According to DFT (LDA), GaAl3N4 [Pm-3m] (remark: doubtful: it includes the strain energy of another functional's geometry) has an energy of mixing from AlN and GaN in the Fm-3m structure of 28.93 meV/atom.